Ca₃PBr₃ (Pm-3m)
functional: r²SCAN+rVV10
density: 3.27 g/cc
energy relative to competing phases: 20 meV per atom
cohesion energy: 4.12 eV/atom

CsLiCl₂ (P4/nmm)
functional: optB86b-vdW
density: 3.16 g/cc
energy relative to competing phases: 0 meV per atom

Gd3NCl6 (C2/m)
functional: r²SCAN+rVV10
density: 4.87 g/cc
energy relative to competing phases: 103 meV per atom
cohesion energy: 5.02 eV/atom

Li₂O (P6₃mc)
functional: r²SCAN
density: 2.06 g/cc
energy relative to competing phases: 64 meV per atom
cohesion energy: 3.92 eV/atom
experiment: Li2O (Fm-3m): density = 2013 kg/m³, or 2.013 g/cm³ (298 K), cohesive energy = 4.01 eV per atom (heats of formation)